Computed values

- tetragonal Ce₂Pd₂Cd in P4/mbm: DFT (r2SCAN) number of 4d electrons per cadmium atom in filled states 9.9, occupied Cd 4d band centre relative to EF -8.82 eV